With r2SCAN+rVV10, we obtain for a short-circuited oxide capacitor of tetragonal PbTiO3 (001) (P4mm) on SrRuO3(001) and under SrMoO3(001), both electrodes with SrO termination (17 cation planes thick, ending in TiO2, cubic perovskite SrRuO3 and cubic perovskite SrMoO3 strained to fit the film, abrupt single-domain model, polarized away from the top interface, reached by spontaneous reversal from the opposite polarity, planes counted from the interface that the polarization points away from) (remark: not checked against measurements) an out-of-plane polar cation-anion offset in cation plane 1 of 0.28 Å, an out-of-plane polar cation-anion offset in cation plane 2 of 0.31 Å, an out-of-plane polar cation-anion offset in cation plane 3 of 0.25 Å, an out-of-plane polar cation-anion offset in cation plane 4 of 0.31 Å, an out-of-plane polar cation-anion offset in cation plane 5 of 0.25 Å and an out-of-plane polar cation-anion offset in cation plane 6 of 0.32 Å.
With r2SCAN+rVV10, we obtain for a w-Al0.86Sc0.14N(0001) capacitor (Rh(111) electrodes, shorted, V = 0) (thickness 8 cation layers, zigzag-chain ordering of the minority cation, fcc-Rh strained to the film's in-plane lattice, single domain, abrupt interfaces, P pointing from the first layer to the last) (remark: not checked against measurements) an out-of-plane polar cation-anion offset in cation plane 1 of 0.52 Å, an out-of-plane polar cation-anion offset in cation plane 2 of 0.56 Å, an out-of-plane polar cation-anion offset in cation plane 3 of 0.56 Å, an out-of-plane polar cation-anion offset in cation plane 4 of 0.56 Å, an out-of-plane polar cation-anion offset in cation plane 5 of 0.56 Å and an out-of-plane polar cation-anion offset in cation plane 6 of 0.56 Å.
Calculations on a metal-ferroelectric-metal stack of (001)-oriented Pca2_1 Hf0.5Zr0.5O2 and Si-terminated CoSi2(001) at zero bias (8 cation planes thick, ordered alloy, fluorite-type CoSi2 strained to fit the film, abrupt single-domain model, polarization counted from cubic fluorite, with 1 O added for each outermost cation at its top interface, polarized away from the top interface, planes counted from the interface that the polarization points away from) with r2SCAN+rVV10 (remark: not checked against measurements; the electrode is strained by up to 5.1%) yield an out-of-plane polar cation-anion offset in cation plane 1 of 0.31 Å, an out-of-plane polar cation-anion offset in cation plane 2 of 0.28 Å, an out-of-plane polar cation-anion offset in cation plane 3 of 0.29 Å, an out-of-plane polar cation-anion offset in cation plane 4 of 0.29 Å, an out-of-plane polar cation-anion offset in cation plane 5 of 0.30 Å and an out-of-plane polar cation-anion offset in cation plane 6 of 0.30 Å.
Calculations on a wurtzite-phase Al0.86Sc0.14N (0001) layer between two grounded V-terminated VN (111) contacts (8 cation layers, cation-ordered alloy with the minority species in zigzag chains, rocksalt-structured VN strained into lattice match with the film, sharp-interface monodomain model, layers indexed from the interface at the tail of P) with r2SCAN+rVV10 (remark: not checked against measurements) yield an out-of-plane polar cation-anion offset in cation plane 1 of 0.60 Å, an out-of-plane polar cation-anion offset in cation plane 2 of 0.57 Å, an out-of-plane polar cation-anion offset in cation plane 3 of 0.58 Å, an out-of-plane polar cation-anion offset in cation plane 4 of 0.58 Å, an out-of-plane polar cation-anion offset in cation plane 5 of 0.57 Å and an out-of-plane polar cation-anion offset in cation plane 6 of 0.58 Å.
With r2SCAN+rVV10, we obtain for a shorted metal-ferroelectric-metal structure of Pca2_1 Hf0.5Zr0.5O2(111) with Ru(0001) as top and bottom electrodes (6 cation planes thick, ordered alloy, hcp Ru strained to fit the film, abrupt single-domain model, polarization counted from cubic fluorite, with Pt in place of the metal of the electrode's first plane at its top interface, polarized toward the top interface, planes counted from the interface that the polarization points away from) (remark: not checked against measurements) an out-of-plane polar cation-anion offset in cation plane 1 of 0.16 Å, an out-of-plane polar cation-anion offset in cation plane 2 of 0.19 Å, an out-of-plane polar cation-anion offset in cation plane 3 of 0.18 Å, an out-of-plane polar cation-anion offset in cation plane 4 of 0.18 Å, an out-of-plane polar cation-anion offset in cation plane 5 of 0.18 Å and an out-of-plane polar cation-anion offset in cation plane 6 of 0.24 Å.
Calculations on a shorted capacitor of wurtzite Al0.67Sc0.33N (0001) on Mo(110) and under Ti-ended TiN(111) (8 cation planes thick, ordered alloy with zigzag chains of the rarer cation, bcc Mo and rock-salt TiN strained to fit the film, abrupt single-domain model, polarized toward the top interface, planes counted from the interface that the polarization points away from) with r2SCAN+rVV10 (remark: not checked against measurements; the top electrode is strained by up to 5.6%) yield an out-of-plane polar cation-anion offset in cation plane 1 of 0.55 Å, an out-of-plane polar cation-anion offset in cation plane 2 of 0.52 Å, an out-of-plane polar cation-anion offset in cation plane 3 of 0.53 Å, an out-of-plane polar cation-anion offset in cation plane 4 of 0.53 Å, an out-of-plane polar cation-anion offset in cation plane 5 of 0.53 Å and an out-of-plane polar cation-anion offset in cation plane 6 of 0.53 Å.
Calculations on an MFM capacitor of tetragonal (P4mm) PbZr0.5Ti0.5O3 (001) with its Ni-terminated NiAl(001) top and bottom electrodes shorted (17 cation planes thick, ending in (Zr,Ti)O2, ordered alloy, CsCl-type NiAl strained to fit the film, abrupt single-domain model, planes counted from the interface that the polarization points away from) with r2SCAN+rVV10 (remark: not checked against measurements) yield an out-of-plane polar cation-anion offset in cation plane 1 of 0.31 Å, an out-of-plane polar cation-anion offset in cation plane 2 of 0.36 Å, an out-of-plane polar cation-anion offset in cation plane 3 of 0.31 Å, an out-of-plane polar cation-anion offset in cation plane 4 of 0.40 Å, an out-of-plane polar cation-anion offset in cation plane 5 of 0.31 Å and an out-of-plane polar cation-anion offset in cation plane 6 of 0.40 Å.
With r2SCAN+rVV10, we obtain for a polar tetragonal (P4mm) PbTiO3(001) slab between the (001) faces of two short-circuited copper electrodes (16 cation layers, TiO2 below, PbO above, fcc Cu lattice-matched to the film, abrupt interfaces, monodomain, polarization oriented toward the top interface, numbering from the bottom interface (P points away from it)) (remark: not checked against measurements; the electrode is strained by up to 8.7%) an out-of-plane polar cation-anion offset in cation plane 1 of 0.33 Å, an out-of-plane polar cation-anion offset in cation plane 2 of 0.37 Å, an out-of-plane polar cation-anion offset in cation plane 3 of 0.31 Å, an out-of-plane polar cation-anion offset in cation plane 4 of 0.41 Å, an out-of-plane polar cation-anion offset in cation plane 5 of 0.31 Å and an out-of-plane polar cation-anion offset in cation plane 6 of 0.41 Å.
With r2SCAN+rVV10, we obtain for a polar tetragonal (P4mm) PbZr0.5Ti0.5O3(001) slab between the (001) faces of two short-circuited rhodium electrodes (16 cation planes thick, ending in (Zr,Ti)O2 below and PbO above, ordered alloy, fcc Rh strained to fit the film, single domain, polarized away from the top interface, planes counted from the interface that the polarization points away from) (remark: not checked against measurements; the electrode is strained by up to 6.0%; an interface reacted) an out-of-plane polar cation-anion offset in cation plane 1 of 0.89 Å, an out-of-plane polar cation-anion offset in cation plane 2 of 0.38 Å, an out-of-plane polar cation-anion offset in cation plane 3 of 0.44 Å, an out-of-plane polar cation-anion offset in cation plane 4 of 0.34 Å, an out-of-plane polar cation-anion offset in cation plane 5 of 0.46 Å and an out-of-plane polar cation-anion offset in cation plane 6 of 0.34 Å.
Calculations on a wurtzite-phase Al0.67Sc0.33N (0001) layer between two grounded Ti-terminated TiN (111) contacts (8 cation planes thick, ordered alloy with zigzag chains of the rarer cation, rock-salt TiN strained to fit the film, abrupt single-domain model, with Nb in place of the metal of the electrode's first plane at its top interface, polarized away from the top interface, planes counted from the interface that the polarization points away from) with r2SCAN+rVV10 (remark: not checked against measurements; the electrode is strained by up to 5.6%) yield an out-of-plane polar cation-anion offset in cation plane 1 of 0.61 Å, an out-of-plane polar cation-anion offset in cation plane 2 of 0.53 Å, an out-of-plane polar cation-anion offset in cation plane 3 of 0.53 Å, an out-of-plane polar cation-anion offset in cation plane 4 of 0.54 Å, an out-of-plane polar cation-anion offset in cation plane 5 of 0.54 Å and an out-of-plane polar cation-anion offset in cation plane 6 of 0.54 Å.
Calculations on a shorted capacitor of tetragonal (P4mm) PbTiO3 (001) between Co-ended CoAl(001) electrodes (16 cation planes thick, ending in TiO2 below and PbO above, CsCl-type CoAl strained to fit the film, abrupt single-domain model, polarized toward the top interface, planes counted from the interface that the polarization points away from) with r2SCAN+rVV10 (remark: not checked against measurements) yield an out-of-plane polar cation-anion offset in cation plane 1 of 0.27 Å, an out-of-plane polar cation-anion offset in cation plane 2 of 0.32 Å, an out-of-plane polar cation-anion offset in cation plane 3 of 0.27 Å, an out-of-plane polar cation-anion offset in cation plane 4 of 0.34 Å, an out-of-plane polar cation-anion offset in cation plane 5 of 0.27 Å and an out-of-plane polar cation-anion offset in cation plane 6 of 0.34 Å.